| formula | symmetry | case | method | distance from the Sn atom to its nearest neighbour, Ga (charge +1) [Å] | displacement of the Sn atom from the lattice site (charge +1) [Å] | distance from the Sn atom to its nearest neighbour, Ga (charge 0) [Å] | displacement of the Sn atom from the lattice site (charge 0) [Å] | distance from the Sn atom to its nearest neighbour, Ga (charge -1) [Å] | displacement of the Sn atom from the lattice site (charge -1) [Å] |
|---|---|---|---|---|---|---|---|---|---|
| ordered Ga$_{0.75}$Al$_{0.25}$P | P$\bar{4}$3m | phosphorus-site tin, an ordered alloy | DD-RSH-CAM | 2.58 | 0.06 | 2.55 | 0.09 | 2.52 | 0.02 |